Computed values

| Crystal | Space group | System | Functional | Remark | Result |
|---|---|---|---|---|---|
| Mg2Ni3Si | R-3m | - | RPBE | - | RPBE ΔE_ads(*H) -0.73 eV |
| InAl2As3 | Cc | - | TASK | - | computed min. direct gap minus Eg (TASK mGGA) 0.03 eV |
| Bi3SbS6 | Pmc21 | - | r2SCAN+rVV10 | - | volume per atom 25.0 Å³ per atom |
| Ag3Ca3CrF18La2 | P1 | - | r2SCAN | - | density 5.13 g/cm^3; ΔE vs. competing phases 72 meV per atom; E_coh 4.96 eV/atom |
| TaNb4B6 | Cmmm | (010) surface | the study of adsorption in HSE06 (starting from r2SCAN's structures) | on one of two sides that nearly tie | hydrogen adsorption energy calculated with the HSE06 hybrid functional -1.26 eV |
| AgTe2Y | P-421m | - | HSE06 with spin-orbit coupling | - | ΔEg (smallest vertical gap minus band gap, HSE06 with SOC) 0.03 eV; HSE06 band gap reduction due to spin-orbit coupling 0.05 eV |
| MnCo4Ga3 | Pmmm | (001) surface | r2SCAN | - | Ead of O using r²SCAN 0.068 eV |
| NiPdSi2 | Pmn21 | - | r2SCAN | - | volume per atom 13.4 Å³ per atom |
| Ba4BiS2 | Cmcm | (011) surface | r2SCAN+rVV10 | - | work function φ 2.20 eV |
| beta′-RuTa | - | - | r2SCAN | - | B0 270 GPa |
| Si5V6 | Ibam | - | r2SCAN | - | B0 178 GPa |
| molybdenum(III) oxide (Mo2O3) | R-3c | element: O | r2SCAN+U | - | surface V_O formation energy 4.68 eV |
| AgCuHgSnSe4 | I-4 | elements: metals | r2SCAN | - | lowest antisite pair formation energy 0.10 eV |
| Sc4TiCo5 | P4/mmm | - | r2SCAN | - | volume per atom 15.0 Å³ per atom |
| Dy3InN | Pm-3m | - | r2SCAN | - | B0 96 GPa |
| Fe3Ni4Ga | I4/mmm | - | r2SCAN | - | volume per atom 11.4 Å³ per atom |
| ReGa3 | P42/mnm | - | r2SCAN+rVV10 | - | E_f -0.08 eV/atom |
| Al2Ge2Y | P-3m1 | - | r2SCAN | - | E_f -0.49 eV/atom |
| Bi3Ca10Pb3 | P-62m | - | r2SCAN+rVV10 | - | B0 35 GPa |
| rock-salt ZrB | Fm-3m | no spin | r2SCAN | - | volume per atom 14.8 Å³ per atom |
| Cr2V3 | I4/mmm | (101)-oriented surface | r2SCAN | - | surface energy 2.68 J/m^2 |
| Ag2Ga2SSe3 | C2 | point defect Cu_i | a hydrogen-like model (on r2SCAN's band mass) | a hydrogen-like estimate | donor ionization energy 0.02 eV; deepest defect energy level (above the VBM or below the CBM, whichever is closer) 0.02 eV |
| Al3MnNi4 | R-3m | - | r2SCAN | - | volume per atom 11.8 Å³ per atom |
| Au2O4SiZn | Pc | - | r2SCAN | - | modulus of rigidity (G) 23 GPa; E 63 GPa |
| Mg5O15Ta4 | P-3c1 | - | r2SCAN | - | E_f -2.91 eV/atom |
| AlHf4N3 | P63/mmc | compare: mixture | BEEF-vdW | - | E_f (BEEF-vdW) -1.320 eV/atom; BEEF-vdW ensemble standard deviation of the formation energy 0.181 eV/atom; spread in the energy relative to the mixture of competing phases 19 meV per atom; fraction of the ensemble in which it is lower in energy than the mixture of competing phases 26 % |
| Y5Hf3N8 | R-3m | (01-12) surface | r2SCAN | - | non-dissociative H2 adsorption energy with the r2SCAN functional -0.11 eV |
| B2NbW | Amm2 | - | r2SCAN+rVV10 | - | volume per atom 10.8 Å³ per atom |
| molybdenum digermanide (MoGe2) | Pnma | (102)-oriented surface | r2SCAN | - | surface energy 1.62 J/m^2 |
| GeRh6Ti5 | P2/m | - | r2SCAN | - | magnetic moment 0.00 Bohr magnetons per atom |
| STGS (Sr3Ga3TaSi2O14) | P321 | - | HSE06 | - | computed bandgap energy 5.81 eV |
| PbAs2O6 | P-31m | - | the study of doping limits (r2SCAN, against HSE06's band edges) | - | CBM energy minus n-type Fermi-level pinning energy 1.03 eV; p-type doping limit above the VBM 0.54 eV |